Calculated properties

formula  system  method  remark  Al 2p3/2 chemical shift referenced to the substrate's own Al 2p3/2 line [eV]  Al 2p3/2 CLS in the initial-state approximation, relative to the substrate peak [eV]  final-state contribution to the Al 2p3/2 core-level shift relative to the substrate peak [eV]
amorphous Al2O3 with 7.2 OH groups/nm²  surface Al atom (bonded to 4 O, and to N of the adsorbate; 1.7 Å below the adsorbate-free surface's top heavy atom) beside intact adsorbed SiMe2(NMe2)2, at a coverage of 0.90/nm²  r2SCAN ΔSCF on r2SCAN+rVV10 geometries  its lab check passed, but had no case like this; one small patch, and a learned potential made the glass; the surface is metastable, as it has a lower form  0.77  0.79  -0.02